* ordered ZnSe0.5Te0.5 (space group R-3m): DFT (PBEsol) DOS within ~0.2 eV of E_F 0.315 states/eV per atom, average band velocity magnitude at E_F 6.294 10⁵ m/s
* ordered TiGa0.5Al0.5 (space group Pmmm), under biaxial strain of +2% in the (001) plane, other dimensions fixed: DFT (PBE) DOS within ~0.2 eV of E_F 0.867 states/eV per atom, strain-induced change in total energy 9.134 meV/atom, ⟨σ_∥⟩ (tension positive) 5.018 GPa
* SnZrS2 (space group R-3m), at 2 GPa: DFT (PBEsol) DOS within ~0.2 eV of E_F 0.551 states/eV per atom, average band velocity magnitude at E_F 5.519 10⁵ m/s
* ordered W0.5Mo0.5 (space group R-3m): DFT (PBE) DOS within ~0.2 eV of E_F 0.767 states/eV per atom, average band velocity magnitude at E_F 6.706 10⁵ m/s
* VPd3 (space group I4/mmm), on the lattice of MnPd3: WC DOS within ~0.2 eV of E_F 1.043 states/eV per atom, spin polarisation of the electronic states near the Fermi level 68.59 %, largest single-site spin moment (m_max) 1.062 μB
* ordered Si0.5Sn0.5 (space group P3m1), under biaxial strain of -2% in the (11-20) plane: DFT (PBE) DOS within ~0.2 eV of E_F 0.152 states/eV per atom, strain-induced change in total energy 7.121 meV/atom, ⟨σ_∥⟩ (tension positive) -2.092 GPa
* AlB3N3P (space group P3m1), under 1.5 GPa: DFT (PBE) DOS within ~0.2 eV of E_F 0.089 states/eV per atom
* CoAgCu2 (space group C2/m): DFT (PBEsol) DOS within ~0.2 eV of E_F 0.918 states/eV per atom, average band velocity magnitude at E_F 2.865 10⁵ m/s, spin polarisation of the electronic states near the Fermi level -62.54 %, largest single-site spin moment (m_max) 1.583 μB
* LaYV2O6 (space group P4/mmm): DFT (PBE) DOS within ~0.2 eV of E_F 0.695 states/eV per atom, spin polarisation of the electronic states near the Fermi level 53.32 %, largest single-site spin moment (m_max) 1.114 μB
* CuMo3 (space group R-3m): LDA (VWN) DOS within ~0.2 eV of E_F 1.043 states/eV per atom
* Mg6As3Bi (space group R-3m), under biaxial strain of +1.5% in the (0001) plane, other dimensions fixed: DFT (PBEsol) DOS within ~0.2 eV of E_F 0.173 states/eV per atom, strain-induced change in total energy 4.024 meV/atom, ⟨σ_∥⟩ (tension positive) 1.658 GPa
* Ga2PSb (space group R3m): r2SCAN meta-GGA DOS within ~0.2 eV of E_F 0.020 states/eV per atom
* NiSi2 (space group Fm-3m), +2.4% uniaxial strain along [001], other dimensions held: DFT (PBE) DOS within ~0.2 eV of E_F 0.309 states/eV per atom, average band velocity magnitude at E_F 6.970 10⁵ m/s, strain-induced change in total energy 4.057 meV/atom, uniaxial tensile stress (negative in compression) 4.008 GPa
* LaAl2Ge2 (space group P-3m1): WC DOS within ~0.2 eV of E_F 0.367 states/eV per atom
* TiAl (space group P-6m2), under biaxial strain of +1.6% in the (11-20) plane: DFT (PBEsol) DOS within ~0.2 eV of E_F 1.215 states/eV per atom, average band velocity magnitude at E_F 2.959 10⁵ m/s, strain-induced change in total energy 2.971 meV/atom, ⟨σ_∥⟩ (tension positive) 2.393 GPa
* Fe2Pt3Pd3 (space group P4mm): DFT (PBEsol) DOS within ~0.2 eV of E_F 1.067 states/eV per atom, spin polarisation of the electronic states near the Fermi level -40.41 %, largest single-site spin moment (m_max) 3.220 μB
* BaEuAl8 (space group Cmmm): DFT (PBE) (remark: doubtful) DOS within ~0.2 eV of E_F 0.363 states/eV per atom, spin polarisation of the electronic states near the Fermi level 26.10 %
* TlInSSe (space group P4/mmm), under 0.5 GPa: WC DOS within ~0.2 eV of E_F 0.492 states/eV per atom, average band velocity magnitude at E_F 7.335 10⁵ m/s
* CaVSi (space group P4/nmm), in the unit cell of CaMnSi: r2SCAN meta-GGA DOS within ~0.2 eV of E_F 0.692 states/eV per atom
* ordered Si0.5Ge0.25Sn0.25 (space group P3m1), +1% strain applied along the [0001] axis: DFT (PBEsol) DOS within ~0.2 eV of E_F 0.101 states/eV per atom
* PdNi3SiGe3 (space group Pm), +3.6% strain applied along the [100] axis: PW91 DOS within ~0.2 eV of E_F 0.318 states/eV per atom
* PtTe (space group P63/mmc): r2SCAN meta-GGA DOS within ~0.2 eV of E_F 0.522 states/eV per atom, average band velocity magnitude at E_F 6.899 10⁵ m/s
* PtNi3Si4 (space group R3), at 12 GPa: DFT (PBEsol) DOS within ~0.2 eV of E_F 0.342 states/eV per atom
* Zn3SSe2 (space group P-3m1): r2SCAN+D4 (remark: doubtful) DOS within ~0.2 eV of E_F 0.202 states/eV per atom